| formula | system | theory | remark | result |
|---|---|---|---|---|
| methyl-functionalized amorphous SiO$_2$ (model of SiOCH) with 2.8 Si-CH$_3$/nm² and 1.4 OH/nm² | HfI4 adsorbed, 1.45 nm² periodic slab model | transition-state theory on optB88-vdW//r2SCAN+rVV10 | not checked against measurements; one patch of a glass that a learned potential made; the slab may have a lower form | Arrhenius activation energy of molecular desorption at 250 °C 0.91 eV; log10 of the molecular desorption rate constant in s⁻¹ at 150 °C 7.0; log10 of the molecular desorption rate constant in s⁻¹ at 250 °C 9.1; log10 of the molecular desorption rate constant in s⁻¹ at 350 °C 10.5; log10 of the molecular desorption rate constant in s⁻¹ at 450 °C 11.5 |
| OH-terminated amorphous HfO$_2$ (6.7 OH nm⁻²) | tetrakis(dimethylamido)hafnium adsorbed on a full inhibitor layer of ethanethiol (bound by EtSH + OH* → C2H5S* + H2O; 3.3 per nm²), less one molecule per cell,, 1.19 nm² periodic slab model | transition-state theory on rev-vdW-DF2//r2SCAN+rVV10 | not checked against measurements; one patch of a glass that a learned potential made; with estimated vibrations | Arrhenius activation energy of molecular desorption at 250 °C 0.95 eV; log10 of the molecular desorption rate constant in s⁻¹ at 150 °C 7.8; log10 of the molecular desorption rate constant in s⁻¹ at 250 °C 9.9; log10 of the molecular desorption rate constant in s⁻¹ at 350 °C 11.4 |
| OH-terminated amorphous Al$_2$O$_3$ (7.2 OH nm⁻²) | MoOF4 adsorbed on a full inhibitor layer of acetic acid (bound by AcOH + OH* → C2H3O2* + H2O; 5.4 per nm²), less one molecule per cell,, 1.11 nm² periodic slab model | transition-state theory on HSE06-D3(BJ)//r2SCAN+rVV10 | not checked against measurements; a better pose may have been missed; one patch of a glass that a learned potential made; the reference layer relaxed to a lower form; the slab has a lower form; with estimated vibrations | Arrhenius activation energy of molecular desorption at 400 °C 1.01 eV; log10 of the molecular desorption rate constant in s⁻¹ at 250 °C 8.3; log10 of the molecular desorption rate constant in s⁻¹ at 400 °C 10.5; log10 of the molecular desorption rate constant in s⁻¹ at 550 °C 11.8 |
| W (110), bare | HfCl4 adsorbed on a full inhibitor layer of C6H6 (bound by C6H6 → C6H5* + ½ H2; 2.7 per nm²), less one molecule per cell,, 1.48 nm² periodic slab model | transition-state theory on r2SCAN+rVV10 | not checked against measurements; with estimated vibrations | Arrhenius activation energy of molecular desorption at 250 °C 2.75 eV; log10 of the frequency factor for molecular desorption in s⁻¹ at 250 °C 18.3; log10 of the molecular desorption rate constant in s⁻¹ at 150 °C -14.5; log10 of the molecular desorption rate constant in s⁻¹ at 250 °C -8.2; log10 of the molecular desorption rate constant in s⁻¹ at 350 °C -3.9 |
| Ru (0001), bare | bis(ethylcyclopentadienyl)ruthenium adsorbed on a full inhibitor layer of 1,3-dimethylimidazol-2-ylidene (bound by IMe → C5H7N2* + ½ H2; 3.8 per nm²), less one molecule per cell,, 1.57 nm² periodic slab model | transition-state theory on optB88-vdW//r2SCAN+rVV10 | not checked against measurements; with estimated vibrations | Arrhenius activation energy of molecular desorption at 250 °C 1.08 eV; log10 of the molecular desorption rate constant in s⁻¹ at 150 °C 5.4; log10 of the molecular desorption rate constant in s⁻¹ at 250 °C 7.8; log10 of the molecular desorption rate constant in s⁻¹ at 350 °C 9.5 |
| β-Si$_3$N$_4$(0001) slab carrying 6.0 OH and 6.0 NH surface groups per nm² | bis(2,4-dimethylpentadienyl)ruthenium adsorbed, 1.50 nm² periodic slab model | transition-state theory on ωB97M-V//r2SCAN+rVV10 | not checked against measurements; the slab has a lower form | Arrhenius activation energy of molecular desorption at 250 °C 0.87 eV; log10 of the molecular desorption rate constant in s⁻¹ at 150 °C 7.4; log10 of the molecular desorption rate constant in s⁻¹ at 250 °C 9.4; log10 of the molecular desorption rate constant in s⁻¹ at 350 °C 10.7; log10 of the molecular desorption rate constant in s⁻¹ at 450 °C 11.6 |
| bare TiN(100) | tricarbonyl(2,3-dimethylbutadiene)ruthenium adsorbed on a full inhibitor layer of trimethoxy(propyl)silane (bound by Si(nPr)(OMe)3 → SiC5H13O2* + CH3O*; 1.7 per nm²), less one molecule per cell,, 1.78 nm² cell | transition-state theory on r2SCAN+rVV10 | not checked against measurements; with estimated vibrations | Arrhenius activation energy of molecular desorption at 250 °C 1.72 eV; log10 of the frequency factor for molecular desorption in s⁻¹ at 250 °C 20.4; log10 of the molecular desorption rate constant in s⁻¹ at 150 °C -0.1; log10 of the molecular desorption rate constant in s⁻¹ at 250 °C 3.8; log10 of the molecular desorption rate constant in s⁻¹ at 350 °C 6.5 |